Simulation summary

In experiments on GaP0.5As0.5 (alloy, F-43m), the thermal conductivity is 0.14 W/(cm K) (polycrystal, 273 K, Te-, Se- or Si-doped, n = 2-4e18 cm-3). DFT-PBEsol gives CuAu-ordered Ga2AsP in P-4m2 (1 + 1 superlattice) an isotropic average of the lattice thermal conductivity tensor at 300 K of 39.35 W/mK, a κ_lat ⊥ c at 300 K of 40.65 W/mK, a c-axis phonon thermal conductivity κph at T = 300 K of 36.77 W/mK and a direction-averaged lattice contribution to the thermal conductivity at 300 K with every element isotopically pure of 40.30 W/mK. DFT-r2SCAN gives AsBePPb in I2₁2₁2₁, orthorhombic (at the lattice parameters of BeSnPAs) a theoretical energy gap of 0.0 eV.